First-principles data

Hf3Mn2Pd (space group P4/mmm), (110) surface, 6.7 Å film / HSEsol / net magnetic moment μ: 0.74 μ_B/atom
orthorhombic Fe5Ga(100) surface (space group Cmmm, #65), 5.9 Å slab / DFT (r2SCAN) / work function: 4.72 eV
orthorhombic CuHg2InS4 (space group Pmn21, #31), Si_In, sublattice concentration 1/4 / DFT (r2SCAN) / substitution energy E_sub: 1.15 eV
tetragonal Ta2Se (space group P4/nmm, #129), Au_Ta (14-fold site), sublattice concentration 1/16 / DFT (r2SCAN) / DOS near EF (about ±0.4 eV): 0.566 states/eV per atom
tetragonal PuNTe (space group P4/nmm, #129) / rVV10 / DOS near EF (about ±0.4 eV): 1.368 states/eV per atom / spin polarization near the Fermi level: 63.64 % / maximum site-projected spin moment: 3.558 μB
tetragonal MoGe2, As_Ge, sublattice concentration 1/18 / SevenNet-0 (machine-learned potential) / substitution energy E_sub: 0.04 eV
orthorhombic Fr2Ga3 (space group Fmmm, #69), Zn_Ga (5-fold site), sublattice concentration 1/18 / DFT (PBEsol) / substitution energy E_sub: 0.28 eV
Mo2SSeTe2 (space group C2/m) / r2SCAN+D3(BJ) / reciprocal of the direction-averaged inverse hole effective mass: 0.983 m0
tetragonal PtPd4Ni4 (space group I4/mmm, #139), Au_Ni, sublattice concentration 1/12 / DFT (LDA) (remark: doubtful: it includes the strain energy of another functional's geometry) / substitution energy E_sub: 0.52 eV
YPt2Si (space group Pnma), (100) surface, 10.9 Å film / BLYP / calculated band-gap energy: 0.00 eV
rhombohedral Cd3Zn2Se2Te3(11-20) surface (space group R3m, #160), 8.7 Å slab / HISS / VBM depth below vacuum: 6.20 eV
monoclinic Hf2Ti2GeSi7 (space group C2, #5) / DFT (r2SCAN) / DOS near EF (about ±0.4 eV): 0.326 states/eV per atom